{"formula": "MoSi2N4 on GaGeTe", "xc": "r2SCAN+rVV10 with HSE06 band edges", "CBO (MoSi2N4 − GaGeTe) [eV]": 0.0965}
{"formula": "WSi2N4/ZnPS3 bilayer", "xc": "r2SCAN+rVV10 with HSE06 band edges", "CBO (WSi2N4 − ZnPS3) [eV]": 0.381}
{"formula": "InOBr/Mo0.5W0.5Se2 bilayer", "xc": "r2SCAN+rVV10 with HSE06 band edges", "CBO (InOBr − Mo0.5W0.5Se2) [eV]": -0.601}
{"formula": "MoSe2/GaTe bilayer", "xc": "r2SCAN+rVV10 with HSE06 band edges", "CBO (MoSe2 − GaTe) [eV]": -0.256}